DFT results

amorphous SiO2 with 4.1 OH per nm², reaction [C4H10O3P]* + Ru(tmm)(CO)3 → [C4H10O3P]Ru(tmm)(CO)2* + CO (Ru(tmm)(CO)3 = tricarbonyl(trimethylenemethane)ruthenium) at a full inhibitor layer of butylphosphonic acid (bound by BuPO3H2 + OH* → PC4H10O3* + H2O; 3.4 per nm²), less one molecule per cell,, 1.45 nm² cell by r²SCAN+rVV10 (remark: an unconfirmed saddle; one patch of a glass that a learned potential made; the slab has a lower form) -> Bader partial charge on the reacting O atom in the transition-state structure -1.53 e, Bader partial charge on the reacting Ru atom in the transition-state structure 0.89 e, Bader partial charge on the reacting C atom in the transition-state structure 1.13 e